Relaxed structures from a DFT study of Ga on Hf's site near the interface of amorphous HfO2 on amorphous InGa3Zn2O8

They can include metastable forms and reference structures, such as a clean host or a free molecule. Learned potentials proposed many of the starting structures, and made any amorphous part.

A periodic cell (Ga31Hf39In10O160Zn20, net moment 1 μB), relaxed in r2SCAN:
260
Lattice="11 0 0 0 11 0 0 0 25.96" pbc="T T T"
O 6.196 8.394 0.011
Ga 0.93 4.843 0.177
O 0.599 1.294 0.347
Ga 1.767 9.509 0.507
O 4.783 5.029 0.74
O 0.765 7.983 0.652
O 3.635 9.767 0.662
O 4.513 6.476 0.922
O 10.367 5.867 0.964
Zn 4.858 2.438 1.072
In 9.716 2.458 1.061
O 7.655 9.952 1.365
Zn 7.252 0.889 1.635
O 1.933 5.468 1.682
Zn 7.035 7.902 1.704
O 7.206 5.839 1.818
In 9.72 9.897 1.845
O 3.23 1.938 2.03
O 0.947 10.383 1.952
Ga 1.379 1.286 2.098
O 6.437 2.612 2.207
Ga 0.674 6.82 2.191
O 0.63 3.024 2.296
O 9.07 7.818 2.272
Ga 4.43 9.731 2.312
Ga 9.001 5.757 2.498
O 9.266 0.968 2.553
O 9.134 3.845 2.629
Zn 2.575 3.769 2.663
Zn 6.001 4.493 2.727
O 5.668 0.091 2.8
In 3.507 6.629 2.828
O 1.906 8.006 2.968
O 5.146 8.11 2.996
O 4.186 4.709 3.483
O 10.736 5.93 3.546
O 3.306 10.303 3.632
Zn 4.084 1.126 3.717
Zn 7.967 2.763 3.792
Ga 10.997 4.062 3.757
Ga 1.488 9.725 3.773
O 10.345 9.699 3.968
O 1.171 0.822 4.064
Ga 6.77 10.756 4.247
O 8.307 6.141 4.303
In 9.216 7.99 4.489
In 10.089 0.79 4.624
O 1.729 3.947 4.557
O 7.249 9.028 4.611
O 6.627 3.771 4.772
Ga 5.685 8.053 4.773
O 7.975 0.966 5.021
O 10.079 3.019 5.028
O 3.067 6.52 4.983
O 3.762 2.276 5.179
Ga 3.268 4.689 5.26
Ga 7.299 5.285 5.519
O 5.904 6.481 5.617
O 1.542 9.176 5.569
O 5.638 0.193 5.662
In 1.963 1.504 5.939
Zn 5.293 3.012 6.068
Ga 2.647 7.851 6.104
O 4.488 8.587 6.233
O 9.702 8.017 6.506
O 10.915 0.443 6.612
Ga 7.127 0.679 6.843
Ga 10.508 3.532 6.769
Zn 0.035 9.396 6.768
O 4.183 4.504 6.877
Ga 4.601 10.313 6.917
O 1.201 2.924 7.248
O 7.955 5.19 7.239
O 10.575 5.306 7.174
O 2.985 0.084 7.291
Zn 5.591 7.119 7.374
O 6.412 2.272 7.453
Ga 9.148 6.642 7.603
O 9.342 2.513 7.773
O 2.008 7.451 7.77
O 8.446 10.722 7.76
O 5.974 10.522 8.148
Ga 9.931 0.779 8.221
O 7.371 7.611 8.194
Zn 0.919 5.891 8.329
In 7.738 3.575 8.646
O 0.429 9.822 8.691
Ga 4.202 4.635 8.797
Ga 7.5 9.384 8.799
Ga 2.217 10.377 8.84
O 4.538 6.638 8.891
Zn 1.723 2.665 9.015
Zn 5.427 1.587 9.089
O 3.768 2.835 9.151
O 10.207 6.901 9.239
O 6.03 4.597 9.548
Ga 2.861 7.408 9.457
O 3.533 9.214 9.464
O 2.37 5.455 9.614
O 1.935 0.791 9.945
O 7.139 2.029 10.045
Ga 10.74 8.7 10.027
O 9.886 0.996 10.095
In 6.335 6.636 10.138
O 8.944 9.312 10.125
O 6.393 8.909 10.372
O 8.841 4.168 10.48
O 4.813 0.644 10.635
O 1.396 7.878 10.62
Ga 9.539 5.88 10.701
Ga 4.808 9.845 10.742
O 1.118 3.138 10.764
Ga 8.255 0.917 11.006
Zn 0.487 0.446 11.144
In 3.331 1.979 11.178
O 8.118 6.878 11.171
Ga 1.843 4.797 11.422
Zn 7.197 3.474 11.519
O 3.554 4.02 11.666
O 10.974 5.333 11.694
Ga 7.918 8.819 11.661
O 5.103 6.694 11.835
O 0.086 9.608 11.862
In 10.246 3.122 11.998
O 7.622 10.675 12.205
O 4.485 9.333 12.431
O 8.316 2.089 12.494
Ga 4.737 5.075 12.502
Ga 1.145 8.05 12.507
O 0.01 1.298 12.844
O 2.111 6.334 12.829
O 2.858 0.958 12.927
O 6.222 4.112 12.966
Zn 5.698 8.019 13.215
O 1.318 3.749 13.328
O 10.588 7.417 13.41
O 7.59 8.253 13.362
Zn 10.373 10.412 13.47
Zn 3.442 10.222 13.673
O 9.724 4.17 13.805
Hf 0.24 5.522 13.869
Hf 7.41 0.801 14.087
Hf 1.6 1.98 14.091
O 2.106 8.625 14.077
O 4.289 5.252 14.347
Zn 8.93 7.496 14.531
O 5.736 2.014 14.702
Hf 3.165 6.918 14.713
O 8.912 10.669 14.731
Hf 5.704 4.006 15.033
O 4.908 7.939 14.977
O 0.489 10.73 15.073
O 8.486 2.127 15.337
O 6.111 10.604 15.277
O 1.649 5.666 15.368
O 3.07 2.482 15.497
O 7.296 5.055 15.579
O 10.056 5.951 15.606
O 3.278 10.599 15.552
O 0.461 2.131 15.773
Hf 9.105 4.096 15.79
Hf 9.945 0.833 16.113
Hf 4.601 0.99 16.117
O 7.946 7.89 16.151
Hf 1.55 9.44 16.17
Hf 6.155 8.854 16.436
O 2.69 7.659 16.61
O 10.98 8.095 16.724
O 5.395 3.911 17.022
O 10.942 4.095 17.035
Hf 0.67 6.188 17.086
Hf 1.833 2.981 17.163
O 5.462 7.162 17.546
O 10.084 10.373 17.524
O 5.939 1.174 17.627
O 8.421 4.255 17.706
Hf 6.834 5.614 17.797
Hf 9.123 8.476 17.756
O 3.487 1.845 17.893
O 9.517 1.816 17.898
O 4.927 9.683 17.944
O 7.471 9.671 17.923
O 2.126 10.093 17.905
O 2.163 4.821 18.023
Hf 3.669 8.057 18.439
O 1.04 1.798 18.595
O 8.219 6.828 18.681
Hf 5.272 2.82 18.798
Hf 10.038 3.635 18.889
O 10.729 5.75 18.901
O 1.638 7.497 18.99
Hf 6.382 10.903 19.233
Hf 10.035 0.402 19.281
Hf 2.641 0.486 19.33
O 6.038 4.763 19.406
O 10.12 8.419 19.561
O 3.822 6.446 19.693
O 6.895 2.073 19.81
Hf 1.767 5.615 19.947
O 4.604 0.889 20.017
O 3.227 9.385 20.094
O 8.325 10.786 20.14
O 0.751 10.767 20.175
O 0.701 3.906 20.324
O 8.823 4.503 20.252
O 4.158 3.397 20.404
O 9.809 2.081 20.49
Hf 9.454 6.477 20.452
Hf 0.957 8.751 20.518
O 6.116 9.707 20.955
O 2.337 1.577 21.168
Hf 4.757 5.269 21.151
Hf 7.65 3.193 21.302
O 0.409 6.779 21.277
O 8.046 7.658 21.327
Hf 0.532 2.307 21.54
O 2.658 5.574 21.775
Hf 4.362 8.949 21.849
Hf 8.076 9.602 21.834
O 10.209 9.518 21.94
Hf 4.213 1.939 21.983
O 6.647 4.827 21.983
O 5.32 7.115 21.997
O 2.267 8.425 22.162
O 6.243 2.018 22.519
O 9.144 5.682 22.46
O 4.186 10.87 22.551
O 4.259 3.885 22.831
O 8.68 2.826 23.007
Hf 7.263 6.61 22.961
O 0.458 3.484 23.133
Hf 1.659 6.758 23.117
O 0.33 0.955 23.21
O 7.244 8.622 23.544
O 8.55 10.766 23.531
Hf 10.618 10.155 23.762
Hf 9.626 4.414 23.95
O 0.224 8.174 23.9
O 3.156 1.628 24.037
O 4.31 8.825 23.973
Hf 7.124 2.146 24.411
O 3.179 6.382 24.441
O 0.341 5.786 24.524
O 5.815 5.949 24.455
Hf 3.865 10.729 24.527
Hf 1.261 2.144 24.632
Hf 4.121 4.504 24.676
O 8.526 6.381 24.774
O 1.751 10.305 24.809
O 5.879 0.242 24.965
Ga 4.811 7.433 25.107
O 8.033 3.83 25.184
Hf 7.423 9.902 25.196
O 5.433 2.981 25.293
O 2.337 3.804 25.4
Hf 10.192 7.358 25.409
O 10.696 3.505 25.54
O 9.577 9.389 25.552
O 8.224 1.198 25.867
Zn 7.063 5.34 25.913

A periodic cell (Ga31Hf39In10O160Zn20, charge +1), relaxed in r2SCAN:
260
Lattice="11 0 0 0 11 0 0 0 25.96" pbc="T T T"
Ga 0.765 4.862 0.165
O 0.643 1.325 0.349
Ga 1.862 9.283 0.518
O 4.242 0.033 0.615
O 3.549 8.356 0.734
O 4.491 5.436 0.823
O 6.345 9.089 0.785
Zn 4.723 1.93 0.928
O 0.429 8.105 0.867
O 10.176 5.856 0.972
O 7.457 10.036 1.033
In 9.774 2.349 1.083
O 1.769 5.469 1.644
Zn 7.235 0.956 1.664
O 7.177 5.725 1.729
In 9.925 9.734 1.793
Ga 4.683 9.72 1.946
O 1.154 10.343 1.904
Ga 1.458 1.264 2.101
Zn 5.67 4.455 2.131
Zn 6.983 7.645 2.094
O 3.174 2.038 2.17
O 6.177 2.56 2.176
Ga 0.525 6.748 2.281
In 3.514 6.674 2.312
O 8.903 7.913 2.294
O 9.255 0.688 2.363
O 0.567 2.966 2.385
Ga 8.906 5.455 2.51
O 8.885 3.587 2.554
Zn 2.644 3.829 2.723
O 5.868 0.005 2.934
O 5.176 7.93 2.901
O 1.812 7.822 3.052
O 4.219 4.886 3.441
O 3.475 10.102 3.353
O 10.579 5.755 3.538
Zn 4.118 0.951 3.65
Zn 7.562 2.765 3.685
Ga 1.66 9.624 3.688
Ga 0.175 4.017 3.894
O 1.209 0.701 4.027
O 10.342 9.584 3.953
O 8.152 6.028 4.218
In 10.11 0.72 4.468
In 9.042 7.932 4.47
Ga 6.765 10.59 4.465
O 1.886 4.229 4.576
O 7.054 8.809 4.642
Ga 5.332 7.815 4.756
O 8.041 0.944 4.897
O 10.237 2.909 5.019
O 3.439 6.886 4.96
O 6.589 3.545 5.085
O 3.717 1.895 5.225
Ga 3.442 5.044 5.197
Ga 7.217 5.174 5.528
O 1.664 9.301 5.55
O 5.895 6.4 5.749
O 5.904 0.201 5.965
In 1.926 1.21 5.996
Zn 5.052 2.872 6.163
Ga 2.755 8.014 6.205
O 9.755 7.864 6.419
O 4.576 8.675 6.386
O 10.824 0.288 6.512
Zn 0.034 9.291 6.636
Ga 7.482 1.088 6.76
Ga 10.453 3.357 6.797
O 4.051 4.477 6.856
Ga 4.762 10.375 7.123
O 7.966 5.163 7.237
O 1.062 2.599 7.302
O 10.558 5.108 7.29
Zn 5.684 7.208 7.443
O 3.042 10.993 7.392
O 6.319 2.297 7.555
O 9.091 2.272 7.55
Ga 9.133 6.596 7.609
O 1.991 7.451 7.763
O 8.333 10.711 7.751
Ga 9.952 0.572 8.195
O 7.431 7.628 8.231
Zn 0.92 5.854 8.318
O 0.378 9.834 8.641
O 5.798 10.402 8.622
In 7.701 3.59 8.657
Ga 4.208 4.653 8.789
O 4.54 6.64 8.893
Ga 7.457 9.403 8.857
Ga 2.199 10.329 8.902
Zn 1.768 2.651 9.017
Zn 5.468 1.529 9.178
O 3.772 2.857 9.16
O 10.206 6.893 9.199
Ga 2.847 7.382 9.483
O 6.024 4.615 9.58
O 2.367 5.462 9.624
O 3.464 9.17 9.582
O 1.948 0.771 9.968
O 9.903 0.993 10.022
Ga 10.719 8.698 10.011
O 7.175 2.051 10.076
O 8.947 9.322 10.133
In 6.322 6.629 10.214
O 8.861 4.167 10.432
O 6.425 8.819 10.486
O 1.326 7.849 10.614
Ga 9.554 5.878 10.676
Ga 4.87 9.884 10.681
O 4.843 0.706 10.789
O 1.124 3.142 10.752
Ga 8.305 0.935 11.006
Zn 0.481 0.468 11.137
In 3.312 1.994 11.21
O 8.15 6.861 11.2
Ga 1.839 4.789 11.44
Zn 7.194 3.484 11.531
O 3.548 4.023 11.704
O 10.968 5.334 11.698
Ga 7.95 8.806 11.698
O 5.064 6.688 11.881
O 0.085 9.625 11.866
In 10.244 3.171 12.022
O 7.688 10.686 12.205
O 4.509 9.375 12.397
O 8.324 2.118 12.493
Ga 1.125 8.06 12.508
Ga 4.725 5.069 12.554
O 10.949 1.315 12.806
O 2.107 6.343 12.842
O 2.785 0.949 12.929
O 6.256 4.162 12.991
Zn 5.682 8.066 13.202
O 1.28 3.744 13.314
O 10.579 7.422 13.42
O 7.585 8.252 13.396
Zn 10.36 10.437 13.46
Zn 3.444 10.236 13.63
O 9.7 4.216 13.838
Hf 0.242 5.538 13.883
Hf 7.39 0.832 14.074
Hf 1.522 1.952 14.092
O 2.088 8.641 14.081
O 4.31 5.256 14.406
Zn 8.907 7.452 14.547
O 5.695 2.064 14.714
Hf 3.169 6.938 14.722
O 8.914 10.715 14.715
O 4.91 7.958 14.986
Hf 5.782 4.055 15.059
O 0.55 10.885 15.05
O 8.414 2.168 15.333
O 6.109 10.643 15.264
O 1.657 5.676 15.385
O 2.973 2.431 15.505
O 3.301 10.579 15.531
O 7.367 5.086 15.632
O 10.079 5.969 15.639
O 0.305 2.322 15.71
Hf 9.17 4.085 15.847
Hf 9.92 0.902 16.077
Hf 4.579 1.011 16.102
Hf 1.555 9.503 16.148
O 7.946 7.905 16.174
Hf 6.158 8.891 16.421
O 2.681 7.695 16.616
O 10.983 8.151 16.711
Hf 1.802 3.042 17.138
O 5.421 4.036 17.07
O 10.963 4.174 17.117
Hf 0.685 6.255 17.092
O 10.121 10.429 17.463
O 5.932 1.266 17.591
O 5.478 7.221 17.581
Hf 9.127 8.542 17.741
O 9.519 1.909 17.848
O 8.45 4.334 17.776
Hf 6.848 5.654 17.837
O 3.485 1.945 17.891
O 4.932 9.754 17.92
O 7.489 9.752 17.878
O 2.156 10.117 17.896
O 2.19 4.869 18.027
Hf 3.682 8.113 18.432
O 1.034 1.78 18.514
O 8.231 6.905 18.721
Hf 5.255 2.882 18.802
Hf 10.048 3.718 18.94
O 10.746 5.83 18.939
O 1.654 7.561 19.012
Hf 6.414 0.005 19.183
Hf 10.114 0.49 19.194
Hf 2.686 0.541 19.296
O 6.183 4.753 19.521
O 10.121 8.506 19.562
O 3.837 6.477 19.687
O 6.912 2.142 19.775
Hf 1.78 5.668 19.923
O 4.627 0.986 19.966
O 3.251 9.456 20.105
O 8.392 10.868 20.065
O 0.787 10.845 20.18
O 0.757 3.934 20.315
O 9.89 2.123 20.42
O 8.913 4.609 20.396
O 4.2 3.521 20.465
Hf 9.439 6.6 20.473
Hf 0.97 8.836 20.525
O 6.156 9.831 20.902
O 2.373 1.665 21.093
Hf 7.468 3.424 21.218
Hf 4.693 5.403 21.256
O 0.373 6.84 21.289
O 8.021 7.775 21.352
Hf 0.562 2.31 21.496
Hf 8.157 9.722 21.729
O 2.627 5.669 21.781
Hf 4.395 9.153 21.833
O 10.313 9.508 21.942
Hf 4.162 2.11 22.028
O 5.262 7.287 22.017
O 6.584 5.047 22.101
O 2.243 8.503 22.201
O 4.206 0.047 22.512
O 6.168 2.261 22.474
O 9.071 5.918 22.667
O 8.608 2.902 22.852
O 4.207 4.072 22.965
Hf 7.154 6.852 23.019
O 0.444 3.51 23.094
Hf 1.532 6.825 23.072
O 0.48 0.967 23.2
O 7.109 8.937 23.434
O 8.765 10.891 23.405
Hf 9.626 4.369 23.787
Hf 10.757 10.182 23.755
O 3.126 1.765 24.024
O 0.245 8.211 24.006
O 4.374 9.02 24.004
Hf 7.016 2.389 24.36
O 0.181 5.825 24.54
O 2.933 6.439 24.512
Hf 3.898 10.918 24.545
O 6.047 0.467 24.61
Hf 1.237 2.236 24.639
O 5.617 6.31 24.582
O 7.933 4.16 24.945
Hf 4.061 4.604 24.891
O 8.196 7.038 24.927
O 1.902 10.229 24.909
Hf 7.58 10.222 24.907
Ga 4.289 7.561 25.068
O 5.372 3.087 25.398
O 2.246 3.877 25.435
Hf 10.069 7.396 25.423
O 10.583 3.496 25.503
O 9.627 9.582 25.526
O 8.166 1.388 25.806
Zn 7.048 5.645 25.796

A periodic cell (Ga31Hf39In10O160Zn20, charge +1), relaxed in r2SCAN:
260
Lattice="11 0 0 0 11 0 0 0 25.96" pbc="T T T"
Zn 7.331 5.365 0.101
Ga 0.847 4.884 0.158
O 5.815 8.7 0.31
O 0.582 1.318 0.359
Ga 1.736 9.374 0.536
O 4.144 0.05 0.614
O 10.276 5.846 0.908
O 0.321 8.178 0.857
O 3.282 8.343 0.92
Zn 4.808 1.913 1.004
In 9.737 2.44 1.091
O 7.783 9.901 1.269
O 1.895 5.605 1.618
Zn 7.32 0.817 1.677
Zn 7.016 7.898 1.714
Ga 4.609 9.656 1.831
In 9.813 9.78 1.82
O 7.08 5.756 1.941
O 1.026 10.401 1.939
Ga 1.425 1.296 2.086
O 3.162 2.046 2.147
O 6.309 2.492 2.228
Ga 0.458 6.787 2.209
O 0.592 3.033 2.311
O 8.942 7.706 2.384
O 9.294 0.897 2.53
Zn 2.582 3.849 2.633
O 8.979 3.752 2.623
Ga 8.864 5.656 2.665
Zn 5.936 4.335 2.808
In 3.325 6.889 2.754
O 5.803 10.934 2.809
O 5.183 7.96 2.926
O 1.551 7.911 3.187
O 4.15 4.925 3.314
O 3.402 10.077 3.311
O 10.629 5.784 3.533
Zn 4.063 0.897 3.61
Ga 1.566 9.727 3.726
Zn 7.839 2.643 3.759
Ga 0.063 4.009 3.815
O 10.275 9.669 3.971
O 1.202 0.759 4.06
Ga 6.758 10.653 4.315
O 1.817 4.073 4.534
O 8.29 6.075 4.455
In 9.117 7.99 4.537
In 10.099 0.749 4.576
Ga 5.579 7.926 4.72
O 7.161 8.923 4.716
O 6.539 3.709 4.786
O 7.984 0.921 5.007
O 10.163 2.947 5.038
O 3.19 6.702 4.952
O 3.75 2.021 5.111
Ga 3.327 4.883 5.192
Ga 7.21 5.205 5.586
O 1.647 9.336 5.587
O 5.685 0.176 5.731
O 5.835 6.412 5.676
In 1.973 1.385 5.958
Zn 5.163 2.874 6.041
Ga 2.673 7.953 6.132
O 4.521 8.607 6.273
O 9.759 7.974 6.508
O 10.907 0.406 6.592
Zn 0.063 9.378 6.732
Ga 10.523 3.47 6.784
O 4.12 4.437 6.81
Ga 7.165 0.707 6.853
Ga 4.649 10.314 6.982
O 1.203 2.828 7.241
O 10.581 5.243 7.197
O 7.95 5.162 7.274
O 3.034 0.076 7.365
O 6.39 2.278 7.441
Zn 5.631 7.197 7.391
Ga 9.162 6.605 7.592
O 9.312 2.459 7.744
O 8.453 10.691 7.738
O 2.005 7.452 7.755
Ga 9.942 0.736 8.205
O 7.398 7.614 8.189
O 5.995 10.531 8.228
Zn 0.919 5.882 8.328
In 7.738 3.55 8.652
Ga 4.215 4.63 8.748
O 0.438 9.811 8.682
Ga 7.513 9.379 8.812
O 4.538 6.62 8.859
Ga 2.228 10.354 8.879
Zn 1.746 2.659 9.009
Zn 5.427 1.579 9.1
O 3.778 2.841 9.142
O 10.209 6.882 9.23
O 6.026 4.588 9.527
Ga 2.863 7.387 9.454
O 3.542 9.185 9.484
O 2.371 5.451 9.606
O 1.936 0.783 9.956
O 7.139 2.019 10.047
Ga 10.744 8.688 10.02
O 9.882 0.967 10.069
In 6.324 6.616 10.143
O 8.951 9.294 10.128
O 6.397 8.882 10.381
O 8.843 4.157 10.474
O 4.801 0.64 10.646
O 1.391 7.864 10.616
O 1.113 3.139 10.743
Ga 9.538 5.87 10.699
Ga 4.824 9.839 10.75
Ga 8.267 0.914 11.008
Zn 0.477 0.438 11.133
In 3.321 1.974 11.191
O 8.114 6.864 11.164
Ga 1.837 4.782 11.424
Zn 7.199 3.471 11.523
O 3.547 4.008 11.68
O 10.969 5.329 11.699
Ga 7.922 8.804 11.668
O 5.084 6.684 11.83
O 0.089 9.594 11.865
In 10.245 3.138 12.017
O 7.634 10.666 12.199
O 4.496 9.331 12.438
O 8.311 2.091 12.489
Ga 4.724 5.068 12.517
Ga 1.139 8.034 12.511
O 10.973 1.292 12.811
O 2.113 6.323 12.839
O 2.825 0.937 12.922
O 6.24 4.142 12.963
Zn 5.696 8.005 13.215
O 1.291 3.723 13.309
O 10.585 7.399 13.419
O 7.591 8.233 13.368
Zn 10.378 10.415 13.466
Zn 3.438 10.217 13.669
O 9.711 4.181 13.832
Hf 0.246 5.51 13.885
Hf 7.399 0.807 14.086
Hf 1.549 1.94 14.093
O 2.092 8.619 14.086
O 4.314 5.252 14.369
Zn 8.918 7.45 14.541
O 5.714 2.039 14.706
Hf 3.168 6.914 14.729
O 8.926 10.687 14.718
Hf 5.77 4.034 15.037
O 4.913 7.936 14.984
O 0.552 10.841 15.053
O 8.439 2.138 15.339
O 6.112 10.618 15.262
O 1.661 5.647 15.387
O 3.001 2.43 15.498
O 7.362 5.06 15.607
O 10.081 5.94 15.634
O 3.296 10.57 15.555
O 0.345 2.27 15.722
Hf 9.161 4.068 15.843
Hf 9.936 0.872 16.094
Hf 4.591 0.996 16.11
O 7.944 7.875 16.167
Hf 1.543 9.464 16.157
Hf 6.16 8.872 16.429
O 2.681 7.67 16.616
O 10.983 8.113 16.711
O 5.413 3.997 17.033
Hf 1.816 3.012 17.149
O 10.959 4.136 17.114
Hf 0.69 6.213 17.104
O 10.126 10.396 17.48
O 5.951 1.23 17.598
O 5.477 7.209 17.571
Hf 9.131 8.506 17.745
O 8.443 4.303 17.768
Hf 6.855 5.654 17.811
O 3.499 1.892 17.879
O 9.52 1.865 17.869
O 4.936 9.74 17.924
O 7.493 9.719 17.886
O 2.15 10.065 17.906
O 2.183 4.843 18.036
Hf 3.67 8.107 18.439
O 1.052 1.759 18.524
O 8.235 6.876 18.719
Hf 5.276 2.867 18.778
Hf 10.042 3.687 18.944
O 10.745 5.793 18.946
O 1.648 7.527 19.012
Hf 10.063 0.436 19.231
Hf 6.402 10.955 19.199
Hf 2.674 0.5 19.29
O 6.129 4.778 19.459
O 10.128 8.463 19.555
O 3.837 6.473 19.673
O 6.91 2.126 19.789
O 4.628 0.954 19.977
Hf 1.775 5.638 19.951
O 3.25 9.434 20.102
O 8.351 10.825 20.109
O 0.76 10.809 20.179
O 0.752 3.898 20.327
O 9.87 2.096 20.436
O 4.179 3.477 20.393
O 8.906 4.582 20.398
Hf 9.458 6.573 20.487
Hf 0.965 8.796 20.525
O 6.124 9.776 20.92
O 2.365 1.591 21.099
Hf 4.743 5.366 21.166
Hf 7.539 3.322 21.27
O 0.396 6.818 21.308
O 8.039 7.73 21.381
Hf 0.565 2.262 21.503
O 2.665 5.659 21.781
Hf 8.062 9.694 21.812
Hf 4.204 1.998 21.938
Hf 4.364 9.061 21.881
O 10.222 9.501 21.937
O 6.617 4.969 22.04
O 5.288 7.211 22.023
O 2.261 8.491 22.17
O 6.202 2.184 22.506
O 4.237 10.987 22.514
O 9.109 5.869 22.702
O 4.178 3.953 22.821
O 8.669 2.825 22.889
Hf 7.22 6.762 23.024
O 0.498 3.468 23.096
Hf 1.649 6.824 23.128
O 0.396 0.952 23.216
O 7.079 8.776 23.521
O 8.598 10.813 23.484
Hf 10.629 10.165 23.741
Hf 9.702 4.303 23.805
O 3.144 1.76 23.995
O 0.296 8.218 23.975
O 4.245 8.961 24.017
O 5.706 5.737 24.309
Hf 7.071 2.24 24.402
O 0.274 5.806 24.492
O 3.099 6.434 24.53
Hf 3.885 10.897 24.55
O 6.045 0.379 24.724
Hf 1.245 2.165 24.657
Hf 4.062 4.431 24.669
O 1.861 10.307 24.928
O 8.043 3.987 25.018
O 8.174 6.855 25.01
Hf 7.443 9.981 25.143
O 5.391 3.051 25.405
Hf 10.091 7.363 25.358
Ga 4.346 7.718 25.377
O 9.551 9.443 25.422
O 10.655 3.498 25.501
O 2.286 3.833 25.48
O 5.321 6 25.742
O 8.204 1.331 25.881
